First-principles data

- surface reaction between Al(CH₃)₃* and RhF₆* giving Al(CH₃)₃F* and RhF₅* on rhodium (111): optB88-vdW//rev-vdW-DF2 (remark: the same calculation in rev-vdW-DF2 missed its lab check; a lower minimum lies just before the saddle; only an estimate, as no saddle converged; further bonds break past the saddle; the top lies below the separated reactants or products) Ea relative to separately adsorbed reactants -0.31 eV
- Mo(110) (clean surface), reaction SiH2(NEt2)2 → SiH(NEt2)2* + H* (SiH2(NEt2)2 = bis(diethylamino)silane) at a full inhibitor layer of (dimethylamino)trimethylsilane (bound by SiMe3(NMe2) → SiC5H14N* + ½ H2; 2.0 per nm²), slab cell with a surface area of 1.54 nm²: rev-vdW-DF2//r²SCAN+rVV10 (remark: not checked against measurements; the inhibitors move aside, over an unknown barrier) ΔEr for forming the adsorbed products from the non-interacting reactants -1.25 eV
- tetragonal tantalum phosphide (TaP) (space group No. 109), free-standing (001) slab, 1.71 nm thick,, asymmetric slab of 12 atomic layers, Ta-terminated top surface, 300 K, transport along the higher-conductivity in-plane <100> direction: PBEsol + non-self-consistent spin-orbit coupling on rescaled r²SCAN geometries (remark: not checked against measurements; functionals differ widely on its moments) width-normalized ballistic conductance 10.2 G₀/nm, ballistic conductance per unit cross-sectional area 0.467 ×10¹⁵ S/m², (G_bal/A)/(G_bal/A)_bulk 13.1, conductivity ratio σ/σ_bulk assuming equal, constant relaxation times 10.7
- monoclinic HfO2 (space group P21/c), Tc on Hf's site, net spin 0 μB at charge +3 and 1 μB at charge +2: HISS (remark: the host also self-traps holes; such values missed their lab check) vertical photoionisation energy for hole release from charge state +3 1.54 eV
- gas-phase electron-impact dissociative ionization e + LuI₂ → LuI⁺ + I + 2e: CCSD(T)//ωB97X-D3(BJ) (remark: not checked against measurements) thermodynamic threshold (T = 0 K) 9.98 eV
- otherwise clean GaP(001)-2×4 with mixed dimers, reaction C2H5* → H* + C2H4(g) (β-hydride elimination; the group's β H atom goes to a surface P atom that is bonded to its site) at the two atoms of one dimer (Ga-C2H5 and bare P), 2.36 nm² cell: HSE06-D3(BJ)//r²SCAN+rVV10 (remark: not checked against measurements) energy barrier 1.09 eV, backward barrier from the adsorbed products 0.33 eV, max(Ej − Ei) over all states i and later states j of the reaction path, including the desorbed state 1.12 eV
- bare (100)-oriented silicon surface with asymmetric dimers in a primitive (2×2) pattern, Ti atom (in I3Ti; bonded to 3 I, and to 3 Si of the surface) of reacted TiI4 (split into I3Ti (on Si) and I (on Si)), adsorbed at a surface density of 0.85 × 10¹⁴ per cm²: r²SCAN on r²SCAN+rVV10 geometries (remark: other products may be lower; less sure, as electrons probably drifted into a level that the hole pulls down) QTAIM charge of Ti in the presence of the core hole, including the hole's charge 1.03 e, extra electrons in the adsorbate's Bader volumes with the core hole relative to the ground state (overestimate of charge transfer) 0.92
- wurtzite Al₀.₆₇Sc₀.₃₃N(0001) film sandwiched between two Al(111) electrodes under short-circuit boundary conditions, 8 cation planes thick, ordered alloy with zigzag chains of the rarer cation, fcc Al strained to fit the film, abrupt single-domain model, with 1 N removed and 1 O added for each outermost cation at its top interface: RPBE on r²SCAN+rVV10 geometries (remark: not checked against measurements; an electrode reconstructed; carriers spilled into the film in r2SCAN+rVV10, so barriers and fields reflect a pinned band edge, not the interface) difference in average electron barrier height of the two interfaces (polarization up minus down) -0.69 eV
- gas-phase dissociation GeCl3(acac) → GeCl2(acac) + Cl, acac: acetylacetonato: PBE0-D3(BJ)//ωB97X-D3(BJ) (remark: not checked against measurements) BDE(0 K) 3.37 eV
- amorphous InGaZnO_x (In/Ga/Zn molar ratio 1/3/2), Ga atom (bonded to 4 O; 2.98 Å from the defect) at an O vacancy holding two H (charge 0; as two H on metals; the missing O was bonded to 2 In and 1 Ga; nearest metals In at 1.8 Å, Ga at 1.8 Å, In at 2.3 Å, Ga at 3.1 Å and Ga at 3.2 Å): r2SCAN (remark: such values missed their lab check; a learned potential made the glass) C_Q(⁷¹Ga) 14.4 MHz, quadrupolar asymmetry 0.87
- Ga-Zn-O in the amorphous phase (Ga:Zn at. ratio 1:2), Zn atom (bonded to 4 O; 2.78 Å from the defect) at an O vacancy (charge 0; the missing O was bonded to 2 Ga and 2 Zn; nearest metals Ga at 1.6 Å, Ga at 1.7 Å, Zn at 2.6 Å, Zn at 2.8 Å and Zn at 3.3 Å): HSE06 on r²SCAN geometries (remark: such values missed their lab check; a learned potential made the glass; includes a lasting rearrangement of the glass) nuclear quadrupole coupling constant C_Q of ⁶⁷Zn 33.3 MHz
- 5-atom Au cluster on Ru(0001), with a full layer of H in fcc hollows, energetically best arrangement flat on the substrate: r²SCAN+rVV10 (remark: the flat form isn't level) shortest Au-Au distance in the cluster 2.72 Å, distance to the nearest surface H atom 1.88 Å, net Bader charge of the cluster -0.27 e, μ_spin(cluster), Hirshfeld 0.0 μB, cluster–support adhesion energy, E_adh (gas-phase cluster fixed in the adsorbed geometry as reference, positive for binding) 5.53 eV
- gas-phase dissociative electron attachment e⁻ + InCl2(SMe) → InCl(SMe) + Cl⁻: ωB97M-V//ωB97X-D3(BJ) (remark: not checked against measurements) thermodynamic threshold (T = 0 K) 0.22 eV
- HCHO on the Si-terminated IrSi(011) surface (axes b < a < c): r²SCAN+rVV10//rev-vdW-DF2 (remark: the same calculation in rev-vdW-DF2 missed its lab check on binding energies) harmonic-oscillator adsorption free energy at 10 Pa, 200 °C -0.83 eV, harmonic-oscillator adsorption free energy at 10 Pa, 300 °C -0.57 eV, harmonic-oscillator adsorption free energy at 10 Pa, 400 °C -0.31 eV
- intermediate in the aqueous cleavage of the Ti-N bond of Ti(OOH)(OH)2-NHTi(OH)3 (a cluster model of titanium nitride in peroxide) by H2O2 (keeping its O-O bond), 3 further explicit waters, etchant at 1 mol/L, a path on which the metal first binds the new group; at this point: with the bond whole and a new group other than water on the metal: ωB97M-V/SMD//B3LYP-D4 Ti(central)–N(leaving) Wiberg index 0.50, IAO charge on the central Ti atom 1.45 e, leaving-nitrogen IAO charge -0.94 e
- amorphous In-Zn oxide (In:Zn = 1:2), O atom (bonded to 2 In and 1 Zn; 3.94 Å from the defect) at an O vacancy (charge +2; the missing O was bonded to 4 In; nearest metals In at 2.1 Å, In at 2.2 Å, In at 2.4 Å, In at 2.8 Å and Zn at 3.0 Å): HSE06 on r²SCAN geometries (remark: such values missed their lab check; a learned potential made the glass; includes a lasting rearrangement of the glass) ¹⁷O QCC (C_Q) 4.95 MHz
- splitting of Si(OH)₃-H at the Si-H bond by F⁻ under aqueous conditions, 3 additional explicit water molecules, 1 M etchant, associative mechanism: ωB97M-V/SMD//B3LYP-D4 (remark: this method missed its lab check; in ωB97M-V/SMD it lies below a neighboring minimum, so is no barrier from that side) Gibbs energy ΔG of transition state 3 (hydrogen transfer step) with respect to infinitely separated reactants at 25 °C 48.5 kJ mol⁻¹
- gas-phase reaction Ti(OEt)4 + H2 → TiH(OEt)3 + EtOH: transition-state theory on CCSD(T)//PBE0-D3(BJ) (remark: not checked against measurements; the saddle lies below the separated products) log10 of the pseudo-first-order rate constant in s⁻¹ at 100 Pa of co-reactant and 200 °C -12.4, log10 of the pseudo-first-order rate constant in s⁻¹ at 100 Pa of co-reactant and 300 °C -9.6, log10 of the pseudo-first-order rate constant in s⁻¹ at 100 Pa of co-reactant and 400 °C -7.7
- hydrogen adatom on silver (111): transition-state theory on r²SCAN+rVV10 (remark: this method missed its lab check on barriers) single-path hopping rate in the most favorable direction at 25 °C 1.7e+11 s⁻¹, single-path hopping rate in the most favorable direction at 100 °C 4.1e+11 s⁻¹
- clean m-ZrO₂(1̄11), etch step NF3(g) → 2 F (each on 1 Zr) + F (on 2 Zr) + N (on 1 O), which forms NO, where the NO is held as a cation (NF3 breaking its N-F bond), A = 1.33 nm² per surface cell: transition-state theory on RPBE//r²SCAN+rVV10 (remark: not checked against measurements) log10 of the pseudo-first-order rate constant in s⁻¹ per free site, from the gas at 1 Torr and 25 °C -7.8, log10 of the pseudo-first-order rate constant in s⁻¹ per free site, from the gas at 1 Torr and 250 °C -3.8, log10 of the pseudo-first-order rate constant in s⁻¹ per free site, from the gas at 1 Torr and 600 °C -1.4
- coherent, periodic (001) multilayer of perovskite-phase SrTiO₃ and CaZrO₃, repeated bilayer of 1 and 1 cation planes, free of stress, monoclinic space group Pc: r²SCAN+rVV10 (remark: not checked against measurements) proportion of the valence band edge derived from oxygen states 0.95, fraction of Ti character at the bottom of the conduction band 0.86, fraction of O character at the bottom of the conduction band 0.11
- reaction Sc(cyclo[CCHCHCHCH])* → Sc* + cyclo[CCHCHCHCH]* on Al/Sc-terminated Al3Sc(111) precovered with 10.3 N per nm², lateral cell area: 1.16 nm²: RPBE//rev-vdW-DF2 (remark: this method puts whole depositions too far uphill; the surface itself rearranges; the layer rearranges into a higher form than its reference, and a lower one may exist; may include a further rebuilding of the surface) reaction energy with each species adsorbed separately 0.50 eV
- gas-phase reaction W(NtBu)2(NMe2)2 → W(NtBu)2H(NMe2) + MeN=CH2: r²SCAN-D4//PBE0-D3(BJ) (remark: not checked against measurements) ΔH_rxn at 298 K 163.9 kJ mol⁻¹
- the intermediate in the aqueous cleavage of the Si-N bond of SiH3-NHSiH3 (a cluster model of hydrogen-rich nitride or polysilazane) by acid hydrolysis with H3O⁺, 3 further explicit waters, etchant at 1 mol/L, associative path; at this point: adduct: B3LYP-D4/C-PCM Si(central)–N(leaving) bond length 2.071 Å, new Si–O bond length 1.889 Å, angle subtended at the central atom by the added group and the leaving group 177 degrees